a-InGaZnO₄ (cooling rate 3 K/ps), O atom (bonded to 1 Ga and 2 Zn; to 2 Ga and 2 Zn without the defect; 2.87 Å from the defect) at an O vacancy (charge +2; the missing O was bonded to 1 In, 1 Ga and 1 Zn; nearest metals Ga at 2.2 Å, In at 2.3 Å, Zn at 2.3 Å, Zn at 2.7 Å and Zn at 3.2 Å) by HSE06 on r2SCAN geometries (remark: such values missed their lab check; a learned potential made the glass) => C_Q(¹⁷O) -4.17 MHz